Within HISS, arsenic at the silicon position in beta-trisilicon tetranitride (total magnetization (μB): 1 for q = 0, 0 for q = -1, metastable minimum for q = -1) (remark: one charge is never the lowest (negative U); this method missed its lab check) is found to have an acceptor ionization energy (0/−1) of 3.98 eV and a transition level ε(0/−1) measured down from the CBM of 2.64 eV.
Within DD-RSH-CAM, a nitrogen interstitial in m-hafnium dioxide (remark: a lower state may be missing; the guest may have taken a host atom's site; this method missed its lab check) is found to have a transition level ε(−1/−3) measured from the VBM of 4.30 eV and a transition level ε(−1/−3) measured down from the CBM of 2.49 eV.
Niobium at the silicon position in α-quartz silicon dioxide was studied in r2SCAN with HSE06 band edges (remark: less sure for a partly filled d or f shell; a charge may not be stable; the host's gap may be too narrow; this method missed its lab check), where its acceptor ionization energy (0/−1) equals 6.79 eV, its transition level ε(0/−1) measured down from the CBM equals 1.00 eV, its transition level ε(−1/−2) measured from the VBM equals 6.88 eV and its transition level ε(−1/−2) measured down from the CBM equals 0.92 eV.
Within HSE06, Nb on Zr's site in Pb2ZrTiO6 (R3m) (remark: less sure for a partly filled d or f shell; a charge may not be stable; the carriers may be the host's own; the host's gap is unsure; this method missed its lab check) is found to have an acceptor ionization energy (0/−1) of 3.41 eV and a transition level ε(0/−1) measured down from the CBM of 0.52 eV.
N on Te's site beside a vacancy of Te across the layer in free-standing monolayer 2H-MoTe₂ was studied in dielectric-dependent range-separated hybrid r2SCAN (remark: the defect holds the carrier little better than the perfect sheet does; such values missed their lab check), where its transition level ε(−1/−2) measured from the VBM equals 2.16 eV, its transition level ε(−1/−2) measured down from the CBM equals -0.26 eV and its (-1/-2) charge transition level relative to the vacuum level equals -3.24 eV.
Y_Se defect in a free-standing 2H-MoSe₂ monolayer was studied in dielectric-dependent range-separated hybrid r2SCAN (remark: such values missed their lab check), where its transition level ε(+1/0) measured from the VBM equals 0.79 eV, its donor ionization energy (+1/0) equals 1.65 eV, its (+1/0) charge transition level relative to the vacuum level equals -5.20 eV, its acceptor ionization energy (0/−1) equals 1.73 eV, its transition level ε(0/−1) measured down from the CBM equals 0.70 eV and its (0/-1) charge transition level relative to the vacuum level equals -4.25 eV.
Within r2SCAN+rVV10 + spin-orbit coupling, substitutional defect Cl_O in an unsupported BiOCl sheet one monolayer thick (remark: the same atoms are lower as another defect; such values missed their lab check) is found to have a transition level ε(+1/0) measured from the VBM of 2.41 eV, a donor ionization energy (+1/0) of 0.44 eV, a (+1/0) charge transition level relative to the vacuum level of -5.33 eV, an acceptor ionization energy (0/−1) of 3.00 eV, a transition level ε(0/−1) measured down from the CBM of -0.16 eV and a (0/-1) charge transition level relative to the vacuum level of -4.73 eV.
Within r2SCAN, a pair made of a missing gallium atom and a hydrogen interstitial in beta-gallia (ground-state configuration in each charge state) (remark: not checked against measurements) is found to have a transition level ε(−1/−2) measured from the VBM of 1.29 eV, a linear pressure coefficient of ε(-1/-2) − E_VBM of 18 meV/GPa and a pressure dependence of the (-1/-2) level depth below E_C, d(E_C − E_T)/dP of 27 meV/GPa.